compound  space group  system  functional  remark  result
Ba2UMnS2O4  No. 139  -  r2SCAN meta-GGA  doubtful  highest phonon frequency at q = 0 for the cell used in the calculation 634.2 cm-1
PdCu4Sb  No. 216  neutral Cu vacancy, supercell of 24 atoms  EV93  -  density of electronic states g(E) within roughly 0.4 eV on either side of the Fermi level 0.437 states/eV per atom
CoFe  No. 99  neutral Co vacancy (site 3 of 4), supercell of 32 atoms  r2SCAN meta-GGA  -  density of electronic states g(E) within roughly 0.4 eV on either side of the Fermi level 0.433 states/eV per atom; spin polarisation of the electronic states near the Fermi level -39.90 %; total magnetic moment per cell 73.97 μ_B; largest atomic spin magnetic moment 3.112 μ_B
AuCu2Sn3  No. 164  Al incorporated on the Sn sublattice (site 2 of 3), 1 out of 18  r2SCAN meta-GGA  -  lattice parameter a 4.187 Å; c 15.60 Å; average bond length at the dopant site (6 nearest neighbors) 2.665 Å; relative change in mean atomic volume -1.215 %
Al2InSi3C3N3  No. 157  -  WC  -  ΔE_mix vs. P3m1 AlSiCN and P3m1 InSiCN -13.57 meV atom⁻¹
L12 TiAl3  No. 221  Mo incorporated on the Ti sublattice, 1 out of 8  DFT (PBEsol)  -  density of electronic states g(E) within roughly 0.4 eV on either side of the Fermi level 0.594 states/eV per atom
Y3InO  No. 194  -  r²SCAN+rVV10  -  density of electronic states g(E) within roughly 0.4 eV on either side of the Fermi level 0.805 states/eV per atom
HfZr2NbN4 (11-20) surface  No. 166  6.4 Å thick film  r²SCAN+SOC  -  density of electronic states g(E) within roughly 0.2 eV on either side of the Fermi level 0.479 states/eV per atom
ordered Sc0.625Al0.375N  No. 81  -  HSE06 hybrid DFT  -  calculated max. energy gap near E_F 3.699 eV; calculated HOMO-LUMO energy gap ΔE_HL 3.699 eV
Cd5Zn2S7  No. 1  -  HISS  -  calculated max. energy gap near E_F 2.799 eV; calculated HOMO-LUMO energy gap ΔE_HL 2.799 eV
tetragonal Pt3Al  No. 127  Na incorporated on the Pt sublattice (site 3 of 3), x_Na = 4.17%  HSE06 hybrid DFT  -  density of electronic states g(E) within roughly 0.4 eV on either side of the Fermi level 0.374 states/eV per atom
InAl3As3Sb (0 1 0) surface  No. 8  8.3 Å thick film  HSE06 hybrid DFT  -  calculated min. direct gap 2.002 eV
ordered AlP0.5As0.5  No. 166  Sb incorporated on the As sublattice, x_Sb = 5.56%  HSE06 hybrid DFT  -  density of electronic states g(E) within roughly 0.4 eV on either side of the Fermi level 0.234 states/eV per atom
Cs2LiCrBr6  P-3m1  -  vdW-DF2  doubtful  electron effective mass m* 1.75 m0
SrMgAu5  No. 119  Cd incorporated on the Mg sublattice, 1 out of 4  HSE06 hybrid DFT  -  density of electronic states g(E) within roughly 0.4 eV on either side of the Fermi level 0.284 states/eV per atom
Hf2RuRh (1 1 0) surface  No. 123  9.1 Å thick film  DFT (PBEsol)  -  E_vac − E_F 4.3 eV
TaWS2Te2  No. 187  Sb incorporated on the Te sublattice, 1 out of 8  r²SCAN+D3(BJ)  -  density of electronic states g(E) within roughly 0.4 eV on either side of the Fermi level 0.486 states/eV per atom
ZrTi4Pt  Cmmm  -  PET-OMat-S (machine-learned potential)  -  highest phonon frequency at q = 0 for the cell used in the calculation 258.2 cm-1; ΔE_mix vs. Cmmm Ti5Pt and Cmmm Zr5Pt -3.839 meV atom⁻¹
Ti4CoNiAl5  No. 6  -  HSE06 hybrid DFT  -  calculated band gap E_g 0.0 eV
ScSe2 (0 0 1) surface  No. 12  15.7 Å thick film  HSE06 hybrid DFT  -  average nearest-neighbor distance 2.537 Å; film thickness (nucleus to nucleus) 13.54 Å; min. internuclear distance 2.362 Å
Zn2SiO4  I-42d  Ca substituting for Zn, 1 in 8  r2SCAN meta-GGA  -  substitution energy E_sub -3.2 eV
Sr2CdAl7  No. 115  -  SevenNet-0 (machine-learned potential)  -  atomic volume 23 A^3/atom
ordered Na0.125Li0.875O  No. 44  -  HSE06 hybrid DFT  -  formation energy per atom -1.4 eV/atom
Mg7InSn2  No. 139  -  rev-vdW-DF2  -  density of electronic states g(E) within roughly 0.4 eV on either side of the Fermi level 0.279 states/eV per atom
Mg2ZrAg2Ga2  No. 12  -  DFT (PBEsol)  -  power reflection coefficient at 589 nm 51.55 %; RI at 193 nm 0.821; optical extinction coefficient at a wavelength of 193 nm 1.809
Ca5Mg4Y  P4/mmm  (101) surface, 15.2 Å film  DFT (PBEsol)  -  density of electronic states g(E) within roughly 0.2 eV on either side of the Fermi level 1.226 states/eV per atom
LaFeO3  No. 74  S incorporated on the O sublattice (5-fold site), x_S = 16.7%  HSE06 hybrid DFT  -  total magnetic moment per cell 10 μ_B; largest atomic spin magnetic moment 4.105 μ_B
Hf3S2SeTe3  No. 8  Bi incorporated on the Hf sublattice (next to 2 S, 1 Se and 3 Te), 1 out of 9  r²SCAN+D3(BJ)  -  density of electronic states g(E) within roughly 0.4 eV on either side of the Fermi level 0.190 states/eV per atom
Mg4Pd3Au  R-3m  -  HSE06 hybrid DFT  -  density of electronic states g(E) within roughly 0.4 eV on either side of the Fermi level 0.297 states/eV per atom
Na2ScO6I  R-3  (11-20) surface, 5.5 Å film  DFT-LDA  -  calculated band gap E_g 1.4 eV
Mn3Al3Si2Ge  No. 42  -  DFT-LDA  doubtful  directionally averaged hole effective mass (harmonic mean) 1.003 m0
LaNi2SbC  Cmcm  -  MACE-MPA-0 (machine-learned potential)  -  atomic volume 17 A^3/atom